Calculated properties

VMo4Sn (Cmmm, orthorhombic), external pressure of 3 GPa by r2SCAN -> longest distance from Mo to its first shell of neighbours 3.263 Å, change in volume -1.288 %
MoAu4 (C2/m, monoclinic), +2% (010) biaxial strain by PBEsol -> longest distance from Mo to its first shell of neighbours 2.892 Å, strain normal to the (010) plane -3.074 %